Simulation summary

Q: What does r²SCAN on HSE06 geometries give for an Al-on-Hf substitution (Al$_\text{Hf}$) in ferroelectric orthorhombic hafnium(IV) oxide (charge +1, spin 1, about C1 symmetry, nucleus: O with 3 Hf at 2.00 to 2.22 Å, 2.67 Å from the atom with the most spin) (remark: a lower, rearranged state exists; the electron may be partly the host's own)?
A: The electric quadrupole interaction constant eQV_zz/h of O-17 is 1.67 MHz and the Voronoi spin population of the atom is 0.064 electrons.